Computed values

r²SCAN run on amorphous InGaZnO4 quenched at 3 K/ps, O atom (neighbours Zn at 1.91 Å (which has 4 O), Zn at 1.93 Å (4 O), In at 2.12 Å (5 O); H at 2.28 Å; 2.28 Å from the defect) at interstitial H (charge 0; as H on metal; nearest metals Zn at 1.7 Å, In at 2.4 Å, Ga at 2.5 Å, Ga at 2.6 Å and In at 3.0 Å) (remark: a learned potential made the glass; this form is never the stable one in HSE06) finished: s contribution to the local spin moment in the PAW sphere = 0.005 electrons, p-orbital spin population in the atom's PAW sphere = 0.166 electrons